Calculated properties

[GGA-PBE] WB (C2/c), neutral W vacancy, 32-atom cell, W-rich: defect formation enthalpy ΔHf = 1.45 eV
[GGA-PBE] Zr2Ta5C7 (P-1, No. 2), neutral carbon-site vacancy (site 1 of 4), relative to the pure elements, supercell of 28 atoms (remark: doubtful: it includes the strain energy of another functional's geometry): defect formation enthalpy ΔHf = 0.77 eV
[SevenNet-0+D3(BJ) (machine-learned potential)] GaAlP2 (Pm), neutral Ga vacancy (site 3 of 3), 24-atom cell, from the pure elements: defect formation enthalpy ΔHf = 3.02 eV
[PET-OMat-S (machine-learned potential)] Li8PbO6 (R-3, No. 148), neutral lithium self-interstitial, relative to the pure elements, supercell of 30 atoms: defect formation enthalpy ΔHf = -0.28 eV
[r²SCAN] In3PAs2 (P3m1, No. 156), neutral indium-site vacancy (next to 3 As and 1 P), relative to the pure elements, supercell of 24 atoms (remark: doubtful: it includes the strain energy of another functional's geometry): defect formation enthalpy ΔHf = 4.17 eV
[GGA-PBE] ordered Ga0.5Al0.5As0.75Sb0.25 (R3m, No. 160), neutral arsenic-site vacancy (site 3 of 3), relative to the pure elements, supercell of 32 atoms (remark: doubtful): defect formation enthalpy ΔHf = 2.83 eV
[PET-OMat-S (machine-learned potential)] Ni2ZnGe (Fm-3m), neutral Ni vacancy, 32-atom cell, from the pure elements: defect formation enthalpy ΔHf = 0.23 eV
[GGA-PBEsol] SnSi4C3Ge2 (Cm, No. 8), neutral lithium interstitial, relative to the pure elements, supercell of 30 atoms: defect formation enthalpy ΔHf = 0.79 eV
[GGA-PBE] Pb2TiNbO6 (P4/mmm, No. 123), neutral oxygen self-interstitial, relative to the pure elements, supercell of 30 atoms (remark: doubtful: it includes the strain energy of another functional's geometry): defect formation enthalpy ΔHf = -1.33 eV
[GGA-PBEsol] Hg3SeTe2 (P3m1, No. 156), neutral mercury antisite on the tellurium site (site 2 of 2), relative to the pure elements, supercell of 24 atoms: defect formation enthalpy ΔHf = 1.35 eV
[GGA-PBEsol] ordered ZnS0.5Se0.5 (R3m, No. 160), neutral zinc-site vacancy (next to 3 S and 1 Se), relative to the pure elements, supercell of 28 atoms: defect formation enthalpy ΔHf = 3.58 eV
[PBE+D3(BJ)] Hf2ZrSe6 (P-3m1, No. 164), neutral hafnium antisite on the zirconium site, relative to the pure elements, supercell of 36 atoms: defect formation enthalpy ΔHf = 0.02 eV
[vdW-DF-C09] spinel MgRh2O4 (Fd-3m, No. 227), neutral oxygen-site vacancy, relative to the pure elements, supercell of 28 atoms (remark: doubtful: it includes the strain energy of another functional's geometry): defect formation enthalpy ΔHf = 3.48 eV
[GGA-PBE] InGaAl2O6 (R3), neutral In vacancy, 40-atom cell, from the pure elements: defect formation enthalpy ΔHf = 7.15 eV
[MACE-MPA-0 (machine-learned potential)] Ta (Im-3m, No. 229), neutral single vacancy, relative to the pure elements, supercell of 32 atoms: defect formation enthalpy ΔHf = 2.92 eV; vs expt.: Ta (bcc, Im-3m): vacancy formation energy 3.1 eV (quenched resistivity)
[PET-MAD-S 1.6 (machine-learned potential)] Pt2Si (P31m), neutral Si vacancy (9-fold site), 27-atom cell, Pt-rich: defect formation enthalpy ΔHf = 0.33 eV
[MACE-MPA-0+D3(BJ) (machine-learned potential)] MoSe2, neutral molybdenum-site vacancy in a sheet, 36-atom supercell, Se-rich conditions: defect formation enthalpy ΔHf = 1.84 eV
[r²SCAN] Au3Ag (C2/m), neutral Ag vacancy, 36-atom cell, Au-rich (remark: doubtful: it includes the strain energy of another functional's geometry): defect formation enthalpy ΔHf = 0.34 eV
[GGA-PBE] PtCoO2 (R-3m), neutral Co vacancy, 28-atom cell, from the pure elements (remark: doubtful: it includes the strain energy of another functional's geometry): defect formation enthalpy ΔHf = 2.18 eV
[MACE-MPA-0 (machine-learned potential)] Sc5AlN6 (P2/m), neutral Sc vacancy (site 2 of 3), 24-atom cell, from the pure elements: defect formation enthalpy ΔHf = 8.61 eV
[GGA-PBEsol] YSc2InN4 (Pmm2, No. 25), neutral neon interstitial, biaxial ε∥ = +2%, (001) plane in the ordered lattice's basis, cell size 32 atoms, μi at pure-element values: defect formation enthalpy ΔHf = 5.19 eV
[DFT-LDA] GaAl5N6 (P31m, No. 157), neutral gallium antisite on the nitrogen site (site 1 of 3), relative to the pure elements, supercell of 36 atoms (remark: doubtful: it includes the strain energy of another functional's geometry): defect formation enthalpy ΔHf = 9.68 eV
[DFT-LDA] Li6FeNiN4 (I222), neutral Li vacancy (next to 4 N), 24-atom cell, from the pure elements: defect formation enthalpy ΔHf = 1.20 eV
[GGA-PBEsol] ordered Ge0.5Si2Sn0.5C2 (Cm, No. 8), neutral silicon-site vacancy (site 3 of 4), relative to the pure elements, supercell of 30 atoms: defect formation enthalpy ΔHf = -1.25 eV